## Ag2VF7 [C2/c]
hybrid DFT (HSE06) results
theoretical electronic band gap: 1.3 eV

## Na3GaCr2S6 [C2/m]
hybrid DFT (HSE06) results
theoretical electronic band gap: 2.9 eV

## Cs2KFeCl6 [Fm-3m]
hybrid DFT (HSE06) results
theoretical electronic band gap: 3.3 eV

## C15H9F5N2O [P-1]
hybrid DFT (HSE06) results
theoretical electronic band gap: 2.9 eV

## Fr2KScCl6 [Fm-3m]
hybrid DFT (HSE06) results
theoretical electronic band gap: 5.7 eV

## Cs3Be2Br8 [R-3m]
hybrid DFT (HSE06) results
theoretical electronic band gap: 0.0 eV

## CoRh2Pt3 [P21/m]
DFT (r2SCAN) results
theoretical electronic band gap: 0.0 eV

## B-type Sc2O3
GW (G0W0@r2SCAN) results
theoretical electronic band gap: 5.9 eV
measured: Sc2O3 (cubic, Ia-3): band gap = 6.0 eV

## PbZrO3 [P4mm]
GW (G0W0@r2SCAN) results
theoretical electronic band gap: 3.5 eV

## RaH2Cl4 [Fddd]
hybrid DFT (HSE06) results
theoretical electronic band gap: 6.8 eV

## MgFeGaO4 [Imma]
hybrid DFT (HSE06) results
theoretical electronic band gap: 3.1 eV

## TlCaCeBr6 [P-31c]
hybrid DFT (HSE06) results
theoretical electronic band gap: 4.5 eV